{"formula": "amorphous In-Zn oxide (In:Zn = 5:1)", "case": "In atom (bonded to 5 O; 3.47 Å from the defect) at an O vacancy (charge 0; the missing O was bonded to 3 In and 1 Zn; nearest metals In at 2.0 Å, In at 2.2 Å, In at 2.5 Å, Zn at 3.3 Å and In at 3.5 Å)", "xc": "DFT (r2SCAN)", "remark": "such values missed their lab check, which had only other elements; a learned potential made the glass; it may ionize in a larger cell", "¹¹⁵In NQCC (C_Q) [MHz]": 281, "η_Q": 0.79}
{"formula": "oxygen vacancy near the a-HfO2/a-SiO2 interface (model 2)", "case": "1.2 Å into the amorphous SiO2 from interface 1, total charge 0, reaction: Si-Si + HF → Si-F + H-Si", "xc": "hybrid DFT (HSE06)", "remark": "one path at one site in one model; an end point may not be fully relaxed; may include a change elsewhere in the stack; the reactants have a lower arrangement; not checked against measurements", "E_a,fwd [eV]": 1.70}
{"formula": "bare Nb(110)", "case": "ordered monolayer of the phosphonic acid C8H19O3P (R-PO(OH)2 → RPO3H* + ½ H2, R = octyl), 3.72 molecules per nm², 2 per cell", "xc": "r²SCAN+rVV10 on rev-vdW-DF2 geometries", "remark": "not checked against measurements", "energy change per molecule on reaction of the gas with the uncoated surface (negative if energy is released) [eV]": -3.95, "work function of the surface without the monolayer [eV]": 4.68}
{"formula": "rhombohedral yttrium oxyfluoride", "sg": "R-3m", "case": "carbon on the yttrium site (C(Y))", "xc": "DD-RSH-CAM", "remark": "the host's gap may be too wide; this method missed its lab check", "(-3/-4) thermodynamic transition level above the valence band edge [eV]": 6.88, "(-3/-4) thermodynamic transition level below the conduction band edge [eV]": 1.64}